compound	case	theory	remark	solute binding energy relative to a substitutional site in bulk CuAl2, negative if bound [eV]
substitutional Mg on the Al sublattice at the (211) twin boundary in θ-CuAl2	on the Al site under the strongest compression, 1 solute/0.74 nm²	r²SCAN	not checked against measurements	0.18